Computed values

Hg4Zn4S3Te5 [P3m1] | PET-MAD-S 1.6+D3(BJ) (machine-learned potential) | V/N 27.8 Å^3/atom
Fe3CoNi2B6 [Amm2] | GGA-PBE | ΔEf -0.34 eV per atom
Ru5CuAl6 [Cmmm] | GGA-PBE | computed band gap 0.00 eV
ordered Mg₀.₅Cd₀.₅Se [R3m] | GGA-PBE | theoretical density 4.338 g/cc | average distance from each atom to its closest neighbor 2.617 Å | a-axis lattice constant 4.310 Å | length of lattice vector c 21.03 Å | mean bond length between the Se site and its 4 nearest neighbours 2.637 Å
Ge₂Si [I4/mmm] | PET-MAD-S 1.6 (machine-learned potential) | ΔEf 0.62 eV per atom
Co₃CdN [Pm3̄m], spins ferromagnetic | r²SCAN | magnetic moment 0.73 Bohr magnetons per atom
PbHfO3 [Pbam], +1% uniaxial strain along [010] | r²SCAN (remark: doubtful) | mh* (harmonic average over directions) 0.724 mₑ
ordered Cd₀.₅Zn₀.₅SnO₂ [Imm2] | r2SCAN+D3(BJ) | electron effective mass m* 2.47 mₑ
CoPdSi₂Ge₂ [R3̄m] | GGA-PBEsol | theoretical density 6.753 g/cc | average distance from each atom to its closest neighbor 2.366 Å | a-axis lattice constant 3.885 Å | length of lattice vector c 20.70 Å | mean bond length between the Pd site and its 8 nearest neighbours 2.563 Å
Ta2MoVC4 [C2/m] | r²SCAN | a-axis lattice constant 10.18 Å | cell parameter along the b axis 3.102 Å | length of lattice vector c 5.387 Å | theoretical density 11.05 g/cc | average distance from each atom to its closest neighbor 2.163 Å | cell angle beta (conventional cell) 100.2 degrees
AuAg2Sn [Ama2] | SevenNet-l3i5 (machine-learned potential) | VRH shear modulus G 6.22 GPa | E_VRH 18.13 GPa | Voigt-Reuss-Hill Poisson ratio ν_VRH 0.456 | longitudinal sound speed in the polycrystalline material 2.627 km/s | vt (polycrystal) 0.744 km/s | Debye temperature (elastic) 93.66 K
ordered Zr₀.₅Ti₀.₅O₂ [P2₁2₁2], -1% biaxial strain in the (010) plane | rigid-ion Morse (force field) | energy difference ΔE with respect to the unstrained lattice 3.125 meV atom⁻¹ | average in-plane normal stress (+ tensile, − compressive) -4.406 GPa